Simulation summary

PBE+D3 predicts that the (110) surface of stishovite (silica) [P42/mnm] (12.0 Å thin film) (remark: doubtful: it includes the strain energy of another functional's geometry) has a surface energy per unit area of 1.60 J/m2. Experiment gives SiO2 (amorphous) a mean surface energy of 0.259 J/m² (296 K, heat of solution).
PBE+D3 predicts that a neutral S vacancy in Ga2S2Te [I41md] (40-atom cell, from the pure elements) (remark: doubtful: it includes the strain energy of another functional's geometry) has a ΔE_f of 2.52 eV.